Cd₃Mg₂SeTe₄ in Cm, monoclinic, (010) face, 9.2 Å film / SevenNet-l3i5 (machine-learned potential) / surface energy 0.24 J/m²
NbTa₂P₃ in Amm2, orthorhombic, (010) face, 4.9 Å film / r2SCAN (remark: doubtful: it includes the strain energy of another functional's geometry) / surface energy 2.46 J/m²
Rh2O3(II)-type In₂O₃, (010) face, 5.6 Å film / PBEsol (remark: doubtful: it includes the strain energy of another functional's geometry) / surface energy 1.43 J/m²
corundum-type Rh₂O₃, (0001) face, 9.2 Å film / PBEsol / surface energy 1.46 J/m²